Calculated properties

| formula | symmetry | method | remark | mixing energy relative to Ac$_{4}$N$_{2}$O$_{3}$ and Ac$_{4}$N$_{2}$Se$_{3}$ in the C2/m structure [meV/atom] |
|---|---|---|---|---|
| Ac$_{4}$N$_{2}$Se$_{2}$O | Cm, no. 8 | HSE06 | doubtful: it includes the strain energy of another functional's geometry | -6.302 |
| Ac4N2SeO2 | C2/m | HSE06 | doubtful: it includes the strain energy of another functional's geometry | 66.04 |